| compound | case | functional | shift in the slab cell's dipole moment caused by adsorption (positive end towards vacuum counted as positive) [e Å] | Δφ on adsorption [eV] | ZPVE contribution to the adsorption energy [eV] | adsorption entropy from harmonic vibrational frequencies at 250 °C and 1 bar [J/(mol K)] |
|---|---|---|---|---|---|---|
| bare Ru(0001) surface | H2O adsorbed on a full inhibitor layer of aniline (bound by aniline → C6H6N* + ½ H2; 1.9 per nm²), cell footprint 1.57 nm² | r2SCAN+rVV10 | 0.10 | -0.11 | 0.09 | -159 |